Calculated properties

crystal  symmetry  case  theory  remark  A_iso(²⁹Si) [MHz]  anisotropic ²⁹Si hyperfine constant b (A∥ = a + 2b) [MHz]
4H-SiC  P63mc, #186  interstitial fluorine atom neighboring a substitutional phosphorus impurity at the silicon site (F_i–P_Si), 4H polytype, charge +1, spin 1/2, on the quasi-cubic site of Si, about C1 symmetry, nucleus: Si with 4 C at 1.86 to 1.90 Å, 1.9 Å from the atom with the most spin  r2SCAN on HSE06 geometries  this charge is never the stable one; the isotropic part lacks core polarization  13.6  0.90
diamond cubic Si  Fd-3m, #227  native silicon interstitial neighboring a bismuth substitutional (Si_i–Bi_Si), charge 0, spin 1/2, about Cs symmetry, nucleus: Si with 4 Si at 2.32 to 2.37 Å, 5.11 Å from the atom with the most spin, mean of 2 alike  HSE06  the isotropic part lacks core polarization  -43.2  -3.03
β-Si3N4  -  substitutional osmium impurity at the silicon site (OsSi), charge -1, spin 1/2, about Cs symmetry, nucleus: Si with 4 N at 1.67 to 1.73 Å, 3.15 Å from the atom with the most spin  r2SCAN on HSE06 geometries  the isotropic part lacks core polarization  -13.1  -1.54
low quartz (SiO2)  -  substitutional sulfur impurity at the oxygen site neighboring a substitutional sulfur impurity at the oxygen site (SO–SO), charge +1, spin 1/2, about C2 symmetry, nucleus: Si with 3 O at 1.59 to 1.60 Å and 1 S at 2.15 Å, 2.15 Å from the atom with the most spin, mean of 2 alike  HSE06  the isotropic part lacks core polarization  0.67  -1.15
HfSiO4  I41/amd, #141  substitutional yttrium impurity at the hafnium site neighboring a substitutional fluorine impurity at the oxygen site (YHf–FO), charge -1, spin 1/2, about Cs symmetry, nucleus: Si with 4 O at 1.64 to 1.68 Å, 2.89 Å from the atom with the most spin  DD-PBE0 on HSE06 geometries  this charge is never the stable one; the isotropic part lacks core polarization  -24.4  -8.10